First-principles data

## adsorbate-free monoclinic HfO2(-111), one impact of a neutral 25 eV C atom, θ = 0°, aim point 0.1 Å from the topmost Hf atom, impact parameters 1.69 Å to O at the top and 0.10 Å to Hf at 0.9 Å below the top, T = 0 K
PBEsol molecular dynamics results
remark: not checked against measurements; one trajectory, not a mean
C projectile depth at deepest penetration (from the topmost host atom, positive downward): -0.25 Å
peak recoil energy among slab atoms: 5.78 eV